Relaxed structures from a DFT study of interstitial O near the interface of amorphous ZrO2 on amorphous Al2O3

They can include metastable forms and reference structures, such as a clean host or a free molecule. Learned potentials proposed many of the starting structures, and made any amorphous part.

A periodic cell (Al52O159Zr40), relaxed in HSE06:
251
Lattice="11 0 0 0 11 0 0 0 23.5601" pbc="T T T"
Al 3.27 7.152 0.103
O 0.696 4.516 0.169
Zr 0.004 6.555 0.191
Zr 4.624 2.249 0.434
Zr 1.075 9.481 0.391
O 9.595 3.067 0.539
O 2.268 0.161 0.584
O 3.72 5.435 0.579
O 6.987 7.231 0.57
Zr 8.118 1.758 0.795
Zr 7.981 8.892 1.045
O 10.024 8.254 1.056
Zr 4.442 9.995 1.069
O 1.604 7.576 1.298
O 8.551 10.902 1.394
O 4.336 7.789 1.452
O 7.435 5.008 1.576
O 0.85 1.958 1.686
O 6.274 9.81 1.754
Zr 5.362 5.806 1.88
O 4.328 1.064 1.993
O 5.011 3.659 1.998
O 10.22 5.843 2.117
Zr 0.002 3.816 2.184
O 0.691 9.841 2.373
O 6.955 1.602 2.567
O 3.267 9.862 2.712
Zr 2.062 0.601 2.773
O 1.595 4.323 3.124
Zr 10.624 8.08 3.054
O 8.46 8.933 3.102
Zr 2.964 7.915 3.27
Zr 8.287 5.342 3.367
O 3.922 6.133 3.375
O 6.642 6.683 3.398
Zr 7.42 10.774 3.425
Zr 5.192 2.381 3.586
O 9.489 3.606 3.575
O 1.227 7.105 3.937
O 3.299 1.59 4.117
O 9.056 0.72 4.192
O 6.964 3.93 4.208
O 9.392 6.963 4.378
O 0.981 0.743 4.471
O 6.075 9.589 4.468
Zr 2.703 4.963 4.622
O 4.441 3.905 4.705
Zr 7.476 7.95 4.874
Zr 8.355 2.501 5.008
O 10.893 8.976 4.957
O 6.485 1.466 5.134
O 3.479 8.39 5.15
Zr 10.399 10.84 5.524
O 1.846 3.395 5.68
O 7.544 5.997 5.719
O 8.49 9.657 5.654
Zr 2.343 1.403 5.968
Zr 5.877 4.75 5.988
Zr 10.959 7.155 6.038
Zr 4.8 9.462 6.149
O 1.657 5.927 6.159
O 4.152 0.426 6.316
O 10.021 1.931 6.269
O 10.263 5.19 6.302
O 4.205 5.899 6.475
O 7.766 3.495 6.679
O 6.522 8.338 6.652
O 1.291 10.871 6.77
O 4.923 3.275 7.197
Zr 0.789 4.146 7.239
O 1.143 8.099 7.431
Zr 5.763 1.428 7.457
Zr 8.548 5.268 7.517
O 9.44 7.305 7.648
Zr 7.828 9.726 7.568
O 9.935 10.471 7.581
O 7.794 0.829 7.656
Zr 2.923 6.908 7.663
O 1.605 2.322 7.925
O 5.84 10.37 7.922
O 6.481 5.298 7.972
O 3.801 8.741 7.966
Zr 9.581 1.623 8.25
O 10.06 3.737 8.419
Zr 0.763 9.882 8.442
O 1.607 5.472 8.55
O 4.052 1.03 8.928
Zr 5.152 4.252 9.024
O 6.209 2.445 9.22
O 0.019 0.735 9.519
O 8.649 5.588 9.549
O 4.135 6.078 9.46
O 8.396 9.259 9.465
Zr 4.345 10.056 9.536
Zr 2.29 1.791 9.784
O 3.269 3.648 9.758
O 2.225 10.446 9.776
Zr 9.507 7.449 9.891
O 0.099 8.715 10.034
O 8.988 2.196 10.119
O 5.79 8.522 10.187
O 2.328 7.402 10.345
Zr 2.204 5.332 10.491
O 0.882 3.739 10.646
Zr 9.639 4.075 10.619
O 5.869 10.97 10.685
Zr 5.615 1.905 11.082
O 5.622 4.055 11.063
O 10.661 6.077 11.097
Zr 4.488 7.309 11.115
Zr 7.319 9.624 11.172
O 3.68 9.161 11.441
Zr 10.224 0.873 11.458
O 3.713 1.623 11.465
O 8.486 7.863 11.568
Zr 1.582 8.959 11.569
O 1.315 1.447 11.75
O 8.269 0.333 11.909
O 8.261 4.47 12.133
O 3.299 5.912 12.234
O 6.2 6.577 12.199
O 10.214 2.755 12.251
Al 6.542 4.845 12.27
O 10.981 10.123 12.292
Al 0.919 3.19 12.368
Al 2.751 1.224 12.922
O 6.492 2.084 12.904
Al 10.814 6.29 12.866
O 1.17 7.48 13.02
Al 7.608 7.354 13.083
O 7.022 9.114 13.148
O 0.722 4.797 13.212
O 2.128 10.471 13.427
Al 8.131 1.331 13.487
O 2.235 2.898 13.557
O 9.139 6.318 13.666
O 4.277 0.634 13.801
O 9.843 0.765 13.829
Al 2.784 6.609 13.828
O 6.611 4.614 14.033
Al 8.411 4.55 14.121
O 3.647 8.191 14.097
Al 0.322 10.681 14.065
Al 5.653 1.523 14.373
O 8.653 2.817 14.425
Al 3.618 10.021 14.418
O 7.054 0.45 14.705
Al 1.535 4.106 14.842
O 4.401 5.896 14.77
O 6.847 7.324 14.846
Al 6.88 9.672 14.825
O 0.861 1.2 15.079
Al 10.231 2.126 15.063
O 1.941 5.854 15.249
Al 5.01 7.557 15.176
Al 5.419 4.6 15.32
O 5.203 9.497 15.434
O 10.743 9.679 15.406
O 10.841 3.824 15.479
O 5.246 2.78 15.562
O 8.437 5.165 15.932
O 8.176 9.156 15.916
O 3.096 10.856 15.937
Al 8.229 7.239 16.048
Al 2.175 1.377 16.229
O 2.4 3.217 16.172
O 9.987 7.058 16.323
O 9.648 1.24 16.488
Al 10.237 5.166 16.595
Al 9.249 10.455 16.562
Al 10.942 8.491 16.694
Al 2.198 6.33 16.998
O 5.044 7.241 16.957
O 3.671 7.718 16.974
O 5.827 4.734 17.105
Al 4.221 10.277 17.196
Al 5.515 2.566 17.363
O 1.429 7.943 17.406
O 0.69 5.493 17.543
O 5.272 0.808 17.607
O 7.277 2.883 17.616
Al 7.65 4.784 17.566
Al 8.579 1.742 17.748
O 7.524 6.862 17.674
O 7.952 0.094 17.786
O 10.247 9.72 17.838
O 2.424 1.574 17.941
Al 2.5 3.437 17.97
O 3.174 5.248 18.05
O 9.538 4.385 18.117
O 5.47 9.458 18.203
Al 6.096 7.842 18.368
O 2.874 10.118 18.403
O 4.328 3.21 18.614
Al 4.86 5.08 18.639
Al 6.454 10.838 18.591
Al 2.114 8.648 18.873
O 1.133 3.584 19.148
Al 0.116 5.095 19.24
O 9.171 2.009 19.359
O 7.614 5.04 19.384
O 5.388 6.622 19.443
Al 10.64 10.377 19.434
Al 2.58 0.542 19.467
Al 8.085 6.769 19.617
O 7.408 8.502 19.559
O 9.806 6.758 19.737
O 0.76 0.671 19.766
Al 8.809 3.763 19.805
O 0.654 9.003 19.855
O 6.602 0.484 20.247
O 1.153 6.241 20.186
O 3.021 7.937 20.189
Al 0.913 2.36 20.412
O 2.669 2.025 20.491
O 5.292 4.445 20.456
Al 3.914 3.234 20.578
Al 0.058 7.556 20.642
O 9.337 10.672 20.557
Al 8.222 1.219 20.709
O 10.249 4.176 20.766
O 3.679 10.655 20.757
O 7.789 2.973 21.049
Al 2.697 6.322 21.046
Al 5.696 6.063 21.228
Al 7.174 8.663 21.318
O 2.952 4.54 21.384
O 7.312 6.887 21.368
Al 3.914 8.903 21.396
Al 5.195 0.298 21.454
O 4.992 2.231 21.608
O 5.62 9.381 21.645
Al 6.335 3.431 21.832
O 4.299 6.961 21.967
O 0.418 2.406 22.144
O 0.041 8.065 22.334
Al 9.46 10.555 22.319
O 8.424 0.959 22.476
Al 10.314 3.842 22.595
O 6.307 5.014 22.629
O 8.302 9.24 22.565
O 1.923 6.365 22.693
O 9.383 5.493 22.963
Al 2.469 4.564 23.148
O 3.084 8.94 23.065
O 10.993 10.906 23.059
O 5.029 0.339 23.226
Al 1.264 1.567 23.518
O 6.561 2.646 23.487
O 2.748 2.795 23.475
Al 7.688 5.746 23.463

A periodic cell (Al52O159Zr40, charge -2), relaxed in HSE06:
251
Lattice="11 0 0 0 11 0 0 0 23.5601" pbc="T T T"
Al 3.232 7.111 0.094
O 0.684 4.513 0.153
Zr 10.985 6.562 0.16
Zr 1.085 9.457 0.41
Zr 4.62 2.349 0.469
O 9.621 3.104 0.544
O 3.696 5.391 0.544
O 2.288 0.146 0.596
O 7.1 7.273 0.57
Zr 8.128 1.809 0.818
Zr 4.472 9.985 0.985
O 10.077 8.295 1.066
Zr 8.026 8.952 1.058
O 1.629 7.519 1.284
O 4.351 7.742 1.412
O 8.554 10.957 1.448
O 7.413 5.002 1.614
O 0.865 1.95 1.694
O 6.277 9.825 1.75
Zr 5.325 5.818 1.9
O 4.27 1.148 2.013
O 5 3.713 2.048
O 10.222 5.865 2.117
Zr 10.997 3.821 2.168
O 0.785 9.766 2.422
O 6.911 1.621 2.538
O 3.35 9.86 2.655
Zr 2.116 0.594 2.767
O 1.583 4.317 3.131
Zr 10.615 8.03 3.067
O 8.465 8.935 3.114
Zr 2.937 7.934 3.225
Zr 8.247 5.323 3.417
O 3.892 6.145 3.374
O 6.612 6.678 3.405
Zr 7.383 10.805 3.437
Zr 5.181 2.382 3.61
O 9.465 3.591 3.557
O 1.227 7.074 3.934
O 9.066 0.703 4.173
O 3.31 1.569 4.16
O 6.935 3.905 4.239
O 9.363 6.934 4.386
O 1 0.711 4.472
O 6.065 9.555 4.466
Zr 2.675 4.979 4.633
O 4.411 3.907 4.732
Zr 7.456 7.955 4.868
O 6.52 1.38 5.034
Zr 8.344 2.47 5.005
O 10.871 8.937 4.971
O 3.45 8.435 5.093
Zr 10.399 10.818 5.511
O 1.84 3.376 5.676
O 7.503 5.971 5.721
O 8.472 9.653 5.658
Zr 2.334 1.373 5.987
Zr 5.822 4.742 6.037
Zr 10.928 7.133 6.062
O 1.628 5.911 6.177
Zr 4.774 9.431 6.15
O 4.159 0.391 6.315
O 10.008 1.896 6.256
O 10.233 5.155 6.28
O 4.173 5.909 6.485
O 7.763 3.453 6.683
O 6.51 8.315 6.651
O 1.279 10.836 6.777
O 4.921 3.218 7.233
Zr 0.757 4.108 7.224
O 1.116 8.076 7.445
Zr 8.521 5.223 7.501
Zr 5.701 1.363 7.581
O 9.416 7.279 7.621
Zr 7.811 9.704 7.571
O 9.913 10.45 7.571
O 7.755 0.803 7.673
Zr 2.875 6.886 7.733
O 1.561 2.289 7.916
O 6.446 5.227 8.002
O 3.774 8.711 7.956
O 5.82 10.31 7.963
Zr 9.562 1.591 8.245
O 10.032 3.702 8.397
O 1.544 5.427 8.543
Zr 0.73 9.861 8.462
O 3.969 0.948 8.88
Zr 5.137 4.162 9.099
O 6.136 2.345 9.335
O 10.99 0.702 9.514
O 8.62 5.557 9.513
O 4.133 6.005 9.457
O 8.386 9.232 9.462
Zr 4.303 10.007 9.567
O 3.224 3.618 9.729
Zr 2.245 1.764 9.796
O 2.186 10.399 9.805
Zr 9.483 7.402 9.88
O 0.074 8.663 10.023
O 8.955 2.159 10.09
O 2.328 7.375 10.218
O 5.777 8.478 10.177
Zr 2.155 5.301 10.475
O 0.859 3.694 10.636
Zr 9.594 4.038 10.608
O 5.793 10.915 10.737
O 5.564 3.992 11.143
O 10.637 6.006 11.057
Zr 4.485 7.243 11.094
Zr 7.298 9.588 11.167
Zr 5.627 1.842 11.292
O 3.684 1.612 11.444
O 3.657 9.078 11.438
Zr 10.171 0.847 11.475
O 8.471 7.774 11.54
Zr 1.547 8.924 11.572
O 1.282 1.429 11.723
O 8.184 0.361 11.885
O 8.225 4.427 12.07
O 10.168 2.734 12.226
O 3.235 5.883 12.172
O 6.181 6.539 12.19
O 10.947 10.098 12.236
Al 6.527 4.801 12.316
Al 0.872 3.148 12.363
Al 10.766 6.228 12.829
Al 2.738 1.205 12.919
O 1.108 7.404 12.911
O 6.416 2.085 13.081
Al 7.6 7.287 13.102
O 7.127 9.052 13.104
O 0.684 4.756 13.207
O 2.094 10.488 13.362
Al 8.067 1.319 13.521
O 2.134 2.828 13.585
O 9.133 6.237 13.669
O 4.212 0.66 13.833
O 9.832 0.743 13.805
Al 2.719 6.549 13.782
O 6.665 4.68 14.069
O 3.403 8.158 14.102
Al 0.311 10.627 14.058
Al 8.425 4.54 14.219
O 8.639 2.801 14.438
Al 3.556 9.998 14.426
O 4.397 5.893 14.581
O 7.108 0.368 14.664
Al 5.56 1.421 14.739
Al 6.878 9.624 14.762
Al 1.453 4.063 14.858
O 6.845 7.33 14.881
Al 10.159 2.067 15.133
Al 4.841 7.567 15.107
O 5.186 9.369 15.097
O 0.745 1.124 15.196
O 1.938 5.798 15.23
O 0 9.38 15.185
Al 5.404 4.67 15.319
O 10.752 3.823 15.499
O 5.167 2.972 15.622
O 8.194 9.207 15.899
O 8.41 5.157 16.044
O 2.969 10.712 15.961
Al 8.164 7.353 16.145
Al 2.155 1.3 16.213
O 2.285 3.163 16.171
O 5.284 0.756 16.392
O 9.417 1.23 16.537
O 9.916 7.082 16.451
Al 0.003 8.497 16.638
Al 10.202 5.194 16.663
O 4.219 7.341 16.776
Al 8.959 10.495 16.796
Al 2.26 6.305 16.956
O 5.819 5.086 17.055
Al 4.263 10.578 17.279
O 1.542 7.923 17.374
Al 5.341 2.14 17.488
Al 7.5 4.69 17.534
O 0.725 5.472 17.519
O 7.065 2.886 17.649
O 7.282 7.243 17.684
O 10.283 9.815 17.746
Al 8.375 1.764 17.831
O 2.626 1.54 17.883
Al 2.552 3.404 17.925
Al 5.52 7.692 17.916
O 5.478 9.416 17.911
O 7.768 0.119 17.985
O 3.141 5.222 18.063
O 9.63 4.396 18.206
O 2.935 10.065 18.437
O 4.352 3.262 18.595
Al 4.853 5.057 18.595
O 4.976 0.719 18.754
Al 2.076 8.672 18.888
Al 6.461 10.46 18.998
O 1.216 3.487 19.151
Al 0.204 4.946 19.192
O 7.59 5.188 19.252
O 5.254 6.67 19.334
Al 2.949 0.539 19.439
O 9.068 2.123 19.367
Al 10.721 10.444 19.385
Al 7.817 7.093 19.472
O 0.932 0.645 19.683
O 7.237 8.965 19.718
Al 8.789 3.925 19.816
O 9.507 7.164 19.763
O 0.614 9.009 19.816
O 0.996 6.263 20.155
O 2.959 7.94 20.212
Al 1.066 2.241 20.404
O 2.807 1.988 20.505
O 5.315 4.505 20.453
O 6.726 0.402 20.602
Al 3.967 3.273 20.555
Al 10.902 7.61 20.601
O 9.476 10.828 20.557
Al 8.262 1.319 20.776
O 10.254 4.278 20.767
O 3.727 10.593 20.884
Al 2.583 6.329 20.996
O 7.829 3.113 21.115
Al 5.639 6.137 21.19
O 7.15 7.046 21.223
O 2.914 4.551 21.319
Al 5.197 0.375 21.546
Al 7.103 8.8 21.451
Al 3.891 8.867 21.465
O 5.016 2.328 21.665
Al 6.352 3.522 21.874
O 4.231 6.962 21.956
O 5.541 9.354 22.018
O 0.449 2.403 22.096
O 0.04 8.086 22.328
Al 9.532 10.628 22.296
O 8.565 1.072 22.528
Al 10.32 3.842 22.555
O 6.314 5.125 22.631
O 8.352 9.345 22.595
O 1.879 6.342 22.662
O 9.364 5.506 22.97
Al 2.439 4.548 23.098
O 3.016 8.909 23.101
O 0.046 10.944 23.097
O 5.056 0.468 23.305
Al 1.253 1.537 23.515
O 6.585 2.741 23.526
O 2.73 2.791 23.455
Al 7.7 5.735 23.541

A periodic cell (Al52O159Zr40, charge +2), relaxed in HSE06:
251
Lattice="11 0 0 0 11 0 0 0 23.5601" pbc="T T T"
Al 1.517 1.78 0.046
Al 7.737 5.649 0
Al 3.631 7.178 0.002
O 0.769 4.54 0.214
Zr 10.995 6.537 0.318
Zr 1.148 9.572 0.337
O 2.324 0.247 0.511
Zr 4.762 2.314 0.49
O 3.967 5.462 0.533
O 6.874 7.12 0.539
O 9.676 3.015 0.68
Zr 8.175 1.722 0.791
O 8.731 10.794 0.895
Zr 7.852 8.842 1.033
O 9.697 7.981 1.144
Zr 4.457 10.082 1.11
O 1.243 7.746 1.502
O 4.343 7.832 1.511
O 7.444 4.953 1.63
O 1.005 2.033 1.732
O 6.276 9.889 1.827
O 4.331 1.073 2.01
Zr 5.461 5.822 1.973
O 5.074 3.652 2.057
O 10.153 5.629 2.14
O 0.522 10.085 2.247
Zr 0.042 3.801 2.321
O 6.982 1.496 2.48
O 3.145 9.849 2.664
Zr 2.079 0.642 2.821
Zr 10.628 8.345 2.963
O 1.682 4.417 3.122
O 8.451 9.101 3.099
Zr 2.984 7.91 3.325
Zr 8.39 5.353 3.406
O 3.969 6.141 3.42
O 6.739 6.74 3.372
Zr 5.255 2.336 3.611
Zr 7.359 10.774 3.634
O 9.583 3.637 3.759
O 1.176 7.222 3.971
O 9.092 0.769 4.16
O 3.371 1.555 4.17
O 7.006 3.892 4.21
O 9.437 7.046 4.316
O 1.018 0.794 4.502
O 6.015 9.527 4.506
O 4.517 3.835 4.743
Zr 2.817 4.885 4.665
Zr 7.52 7.953 4.881
O 10.896 9.094 4.912
O 6.557 1.371 5.053
Zr 8.397 2.513 5.057
O 3.463 8.386 5.179
Zr 10.405 10.909 5.528
O 8.422 9.748 5.63
O 1.835 3.361 5.663
O 7.596 5.98 5.665
Zr 0.13 7.183 5.803
Zr 2.406 1.392 6.028
Zr 5.938 4.713 6.006
O 1.727 5.896 6.097
Zr 4.821 9.415 6.229
O 10.063 1.958 6.296
O 4.218 0.389 6.383
O 10.292 5.388 6.422
O 4.23 5.842 6.462
O 6.536 8.281 6.649
O 7.8 3.53 6.703
O 1.352 10.859 6.78
O 4.993 3.208 7.202
Zr 0.774 4.129 7.218
O 1.1 8.046 7.383
Zr 8.536 5.34 7.54
O 7.816 0.782 7.647
Zr 5.798 1.348 7.56
Zr 7.902 9.574 7.615
O 9.974 10.444 7.555
Zr 2.932 6.864 7.654
O 9.056 7.53 7.782
O 1.676 2.325 7.925
O 6.477 5.305 7.969
O 3.784 8.698 7.991
O 5.89 10.278 8.004
Zr 9.577 1.585 8.263
O 10.082 3.712 8.407
Zr 0.791 9.85 8.422
O 1.631 5.42 8.512
O 4.113 0.999 9.003
Zr 5.158 4.213 9.014
O 6.25 2.417 9.261
O 4.138 6.035 9.41
O 0.057 0.716 9.505
O 8.693 5.57 9.547
O 8.504 9.444 9.58
Zr 4.364 10.014 9.585
Zr 2.277 1.769 9.81
O 3.291 3.617 9.763
O 2.249 10.403 9.803
Zr 9.505 7.477 9.867
O 0.137 8.688 10.015
O 9.008 2.167 10.108
O 5.827 8.489 10.182
O 2.346 7.369 10.292
Zr 2.19 5.3 10.464
O 0.913 3.657 10.627
Zr 9.665 4.048 10.584
O 5.813 10.923 10.812
O 10.727 6.017 11.039
Zr 5.569 1.885 11.087
O 5.613 4.059 11.052
Zr 4.518 7.241 11.057
Zr 7.338 9.624 11.189
Zr 10.209 0.828 11.44
O 3.669 1.617 11.497
O 8.462 7.771 11.501
Zr 1.595 8.921 11.541
O 3.704 9.064 11.492
O 1.289 1.388 11.776
O 8.24 0.373 11.901
O 8.27 4.467 12.11
O 10.202 2.719 12.241
O 3.298 5.893 12.202
O 6.188 6.574 12.239
Al 6.548 4.832 12.251
O 10.969 10.067 12.284
Al 0.911 3.129 12.353
Al 10.83 6.233 12.806
Al 2.724 1.17 12.942
O 6.451 2.1 12.9
O 1.161 7.425 12.982
Al 7.679 7.306 13.065
O 0.721 4.739 13.188
O 7.272 9.078 13.157
Al 8.111 1.352 13.455
O 2.127 10.424 13.453
O 2.208 2.845 13.585
O 9.193 6.273 13.653
O 9.808 0.723 13.821
Al 2.725 6.574 13.77
O 4.218 0.658 13.875
O 6.64 4.585 14.013
Al 0.29 10.624 14.034
Al 8.438 4.535 14.058
O 3.462 8.118 14.273
Al 5.627 1.532 14.366
O 8.651 2.814 14.413
Al 3.641 9.967 14.444
O 7.05 0.489 14.698
O 4.395 5.87 14.717
Al 6.964 9.719 14.749
Al 1.494 4.021 14.811
O 6.908 7.207 14.825
Al 5.084 7.54 14.941
O 0.827 1.146 15.041
Al 10.199 2.08 15.039
O 5.294 9.376 15.03
O 1.891 5.781 15.192
Al 5.437 4.604 15.265
O 10.734 9.68 15.435
O 10.817 3.789 15.476
O 5.205 2.8 15.559
O 8.447 5.168 15.947
O 8.19 9.138 15.889
Al 8.255 7.25 16.044
O 3.122 10.787 15.997
Al 2.133 1.281 16.151
O 2.29 3.121 16.227
O 10.023 7.04 16.365
O 9.64 1.226 16.486
Al 10.211 5.109 16.582
Al 9.215 10.455 16.566
Al 10.901 8.535 16.735
Al 1.91 6.349 16.831
O 5.098 7.322 16.807
O 5.86 4.786 17.063
O 3.823 7.357 17.307
Al 5.444 2.639 17.351
O 1.439 7.964 17.399
O 7.233 2.855 17.548
Al 7.661 4.624 17.483
Al 3.953 10.693 17.539
O 0.682 5.427 17.566
O 7.83 0.091 17.669
Al 8.505 1.687 17.7
O 7.579 7.08 17.725
O 3.444 6.015 17.761
O 5.183 0.976 17.868
O 2.452 1.341 17.921
O 10.204 9.751 17.889
Al 2.374 3.098 18.005
O 5.229 9.559 17.985
O 9.543 4.308 18.103
Al 6.084 8.038 18.279
O 4.085 3.523 18.397
Al 4.958 5.171 18.613
O 2.677 10.091 18.62
Al 6.461 10.682 18.668
Al 1.931 8.607 18.999
O 1.09 3.556 19.097
O 9.146 1.922 19.295
O 7.575 4.976 19.262
Al 0.087 5.072 19.262
O 5.431 6.746 19.315
Al 8.102 6.66 19.428
O 7.15 9.063 19.358
Al 10.503 10.383 19.556
Al 2.422 0.527 19.68
Al 8.81 3.681 19.746
O 9.813 6.579 19.679
O 0.639 0.71 19.896
O 0.461 8.93 19.922
O 1.137 6.211 20.241
O 6.533 0.541 20.271
O 5.165 4.558 20.344
O 2.922 7.983 20.294
O 2.603 2.152 20.418
Al 0.757 2.454 20.496
O 9.156 10.592 20.639
Al 8.182 1.193 20.67
Al 3.826 3.362 20.701
Al 10.936 7.455 20.712
O 10.308 3.947 20.763
O 7.686 2.952 20.869
O 3.587 10.765 20.883
O 7.338 7.124 20.974
Al 5.791 6.168 21.09
Al 7.166 8.893 21.122
Al 2.653 6.392 21.166
Al 3.89 8.997 21.401
Al 5.181 0.366 21.48
O 2.88 4.628 21.482
O 5.569 9.465 21.579
O 4.954 2.36 21.654
Al 6.387 3.457 21.82
O 4.398 7 21.895
O 0.508 2.395 22.281
O 8.502 1.165 22.404
O 6.529 5.108 22.377
O 10.934 7.859 22.385
O 8.12 9.222 22.557
Al 9.268 10.582 22.566
Al 10.362 3.796 22.728
O 10.981 10.608 22.835
O 2.07 6.497 22.893
O 9.395 5.378 22.971
O 3.192 8.963 23.101
O 5.139 0.407 23.255
Al 2.547 4.678 23.275
O 6.66 2.767 23.474
O 2.907 2.927 23.534
